a rutile cell of 8 TiO2 formula units with 2 Ti replaced with Ga and 1 O atom removed (lowest arrangement found, (110) film clamped to the lattice of SnO2, space group P1) was studied in DFT (LDA) (remark: not checked against measurements; for one orientation of the dopants; the film keeps a shear from its dopants' order), where its basal-parameter misfit strain imposed on the film plane (+ tensile, − compressive) equals 3.85 % and its in-plane misfit strain from the c lattice constant (tensile positive) equals 8.36 %.
Within DFT (PBEsol), TiO2:Al,H (rutile, 1 Al_Ti + 1 H_i in 8 f.u.) (lowest arrangement found, (101) film clamped to the lattice of IrO2, space group P1) (remark: not checked against measurements; for one orientation of the dopants; the film keeps a shear from its dopants' order) is found to have a basal-parameter misfit strain imposed on the film plane (+ tensile, − compressive) of -2.49 % and an in-plane misfit strain from the c lattice constant (tensile positive) of 7.48 %.